[r²SCAN+rVV10] orthorhombic (Pca2_1) Hf₀.₅Zr₀.₅O₂(111) ferroelectric capacitor with Ru(0001) electrodes at zero bias, 6 cation planes thick, ordered alloy, hcp Ru strained to fit the film, abrupt single-domain model, polarization counted from cubic fluorite, with 1/2 H added for each outermost cation at its top interface, polarized toward the top interface, at the interface that the polarization points away from (remark: not checked against measurements): area-normalised count of contacts from film oxygen to electrode ruthenium = 11.0 per nm², shortest O(film)–Ru(electrode) distance = 1.98 Å, interatomic distance averaged over O(film)···Ru(electrode) contacts = 2.18 Å, area-normalised count of contacts from film zirconium to electrode ruthenium = 17.7 per nm², shortest Zr(film)–Ru(electrode) distance = 2.95 Å, interatomic distance averaged over Zr(film)···Ru(electrode) contacts = 3.44 Å